DFT results

We ran r2SCAN meta-GGA on RhPt2MgO6 in Cmmm and found that its average spin moment per Rh atom including induced moments is 0.38 μB.

We ran r2SCAN meta-GGA on CoHf2B2 in P4/mbm and found that its calculated band-gap energy is 0.00 eV.

We ran r2SCAN meta-GGA on AlRh6Sc5 in Immm and found that its mean atomic volume is 15.9 Å3/atom.

When Fe5Ge in Cmmm is calculated with r2SCAN meta-GGA, the magnetization M is 2.18 μB/atom.

When Rb2K2O5N2 in Immm is calculated with r2SCAN meta-GGA, the E_f is -1.01 eV atom⁻¹.

We ran r2SCAN+rVV10 on Mo2CrTe4Se2 in R3m and found that its Vzz(Cr) is -2.44 ×10²¹ V/m², its EFG asymmetry (Cr) is 0.68, its modulus of the chromium nuclear quadrupole coupling e²Qq/h is 8.83 MHz and its highest NQR transition frequency for Cr is 4.75 MHz.

We ran r2SCAN meta-GGA on Nb2VMo8 in P1 and found that its spectral width of the indefinite-permittivity range is 0.00 eV and its ⟨ε2^inter⟩ (800–2500 nm) is 39.

When SnF4 in Cmmm is calculated with r2SCAN+rVV10, the shortest Sn–F bond length is 1.90 Å.

We ran r2SCAN meta-GGA on Ta3RuS6 in P6_322 and found that its maximum ρλ over the transport axes is 53.8 ×10⁻¹⁶ Ω m².

When Zn3Hf in Pm-3m is calculated with r2SCAN meta-GGA, the mean atomic volume is 16.0 Å3/atom.

When Zn2Ni2Sc in C2/m is calculated with r2SCAN meta-GGA, the mean atoms-in-molecules (AIM) charge on Sc is 1.53 e, the mean atoms-in-molecules (AIM) charge on Ni is -0.61 e and the mean atoms-in-molecules (AIM) charge on Zn is -0.15 e.

When TiAgNaBr6 in P312 is calculated with r2SCAN+rVV10, the E_f is -1.20 eV atom⁻¹.

We ran r2SCAN meta-GGA on NbRu2Cu in P4/mmm and found that its reflectivity (450 nm) is 66 %, its reflectivity (550 nm) is 65 %, its reflectivity (633 nm) is 62 % and its reflectivity (650 nm) is 61 %.

We ran r2SCAN meta-GGA on RuCu3Zn4 in P4/mmm and found that its maximum ρλ over the transport axes is 13.6 ×10⁻¹⁶ Ω m².

We ran r2SCAN meta-GGA on ZnCuPtBa in R3m and found that its shortest Pt–Zn bond length is 2.55 Å, its shortest Cu–Zn bond length is 2.57 Å and its shortest Ba–Cu bond length is 3.07 Å.

When Pd5Sc4Sr in P4/mmm is calculated with r2SCAN meta-GGA, the maximum ρλ over the transport axes is 31.8 ×10⁻¹⁶ Ω m².

We ran r2SCAN meta-GGA on Pt3Ba2Si5 in Ibam and found that its orbital-resolved DOS at EF for Ba 5d (eV⁻¹ per Ba atom) is 0.32, its orbital-resolved DOS at EF for Pt 5d (eV⁻¹ per Pt atom) is 0.19 and its orbital-resolved DOS at EF for Si 3p (eV⁻¹ per Si atom) is 0.27.

We ran r2SCAN meta-GGA on W2BiNaO8 in I-4 and found that its conduction-band effective mass parallel to the ab plane is 0.83 m₀ and its me* along c is 23 m₀.

We ran r2SCAN meta-GGA on MgY2LaO in P4/mmm and found that its mean atoms-in-molecules (AIM) charge on La is 0.62 e, its mean atoms-in-molecules (AIM) charge on Y is 0.82 e, its mean atoms-in-molecules (AIM) charge on Mg is -0.68 e and its mean atoms-in-molecules (AIM) charge on O is -1.57 e.

We ran r2SCAN+SOC on ZnPt2V in I4/mmm and found that its MAE/V is 2.75 MJ/m³ and its E_MAE is 0.99 meV per magnetic atom.

When Zn4Cu5Ta in P4/mmm is calculated with r2SCAN meta-GGA, the mean atoms-in-molecules (AIM) charge on Ta is 0.80 e, the mean atoms-in-molecules (AIM) charge on Cu is -0.29 e and the mean atoms-in-molecules (AIM) charge on Zn is 0.16 e.

We ran r2SCAN meta-GGA on C24H38N8O8 in P-1 and found that its r2SCAN band gap before spin-orbit correction is 2.65 eV.

When CdAuEu in Pnma is calculated with r2SCAN meta-GGA, the shortest Au–Cd bond length is 2.88 Å and the shortest Eu–Au bond length is 3.17 Å.

We ran r2SCAN meta-GGA on SnIn7 in Fm-3m and found that its Drude plasma energy ħΩ_p is 8.85 eV, its RMS Fermi velocity is 13.1 ×10⁵ m/s and its λ × ρ0 is 8.84 ×10⁻¹⁶ Ω m².